First-principles data

orthorhombic Co<sub>3</sub>FeMoPt<sub>3</sub> [#25] (2:2 superlattice) was studied in PBE, where its mean Mo–neighbor distance (12 nearest neighbors) equals 2.672 Å.